Computed values

| crystal | symmetry | system | functional | remark | maximum local spin moment [μ_B] |
|---|---|---|---|---|---|
| tetragonal Cu<sub>6</sub>MnWSe<sub>8</sub> | P-4m2 | - | PBEsol | - | 2.916 |
| Cs2MoOBr5 | I4mm | (100) surface, 15.0 Å film | HSE06 | - | 0.480 |
| Co2B2O5 | P-1 | Cr substituting for Co (site 2 of 2), 1 in 8 | r2SCAN | doubtful: two programs disagree under PBEsol | 2.623 |
| wadsleyite (magnesium orthosilicate) | Imma | Mo substitutional on Mg (Mo<sub>Mg</sub>) (site 2 of 3), 1 in 16 | HSE06 | doubtful: differences from other cells or methods may come from unequal k-meshes, smearings or other settings | 1.256 |